Calculated properties

fluorinated (111) facet of bixbyite-phase Y2O3 with 3.1 bridge-bonded F per nm², etch step *YF + HF(g) → *YF-F + H (on 1 O), where F is shared with Y and Y (HF splitting its H-F bond), at a site with one Y that starts bonded to O at 2.21, O at 2.27, O at 2.30, O at 2.32, O at 2.34 and F at 2.40 Å, 1.94 nm² cell by r²SCAN+rVV10 (remark: charges from the smooth valence density) -> total QTAIM charge of the gas-derived atoms with the reaction products adsorbed -0.20 e